Computed values

Calculations on Tm2Ta3Ge4 (P21/c) with r2SCAN yield a hyperbolic window width ΔE of 0.00 eV, a C* (CIE L*C*h) of 3, a CIELAB lightness of 74, an a* value of 2, a CIE 1976 colour parameter b* of 3 and a lowest plasma energy ħω_p over all polarisations of 2.49 eV.

Calculations on diplatinum silicide (Pt₂Si) (I4/mmm) with r2SCAN yield a hyperbolic window width ΔE of 0.00 eV, a C* (CIE L*C*h) of 4, a CIELAB lightness of 82.4, an a* value of 1, a CIE 1976 colour parameter b* of 3 and a lowest plasma energy ħω_p over all polarisations of 6.19 eV.

With r2SCAN, we obtain for Zr9Re4P (P63/mmc) a hyperbolic window width ΔE of 0.00 eV, a C* (CIE L*C*h) of 1, a CIELAB lightness of 79, an a* value of 0.00, a CIE 1976 colour parameter b* of 0.0 and a lowest plasma energy ħω_p over all polarisations of 1.68 eV.

With r2SCAN, we obtain for Y₃Ge₄ (Cmcm) a hyperbolic window width ΔE of 0.00 eV, a C* (CIE L*C*h) of 4, a CIELAB lightness of 76, an a* value of 4, a CIE 1976 colour parameter b* of -1 and a lowest plasma energy ħω_p over all polarisations of 2.60 eV.